Computed values

r2SCAN meta-GGA run on Zr(AsO4)F (C2/m) (remark: without LO-TO splitting) finished: maximum zone-center phonon frequency (no LO-TO splitting) = 956 cm^-1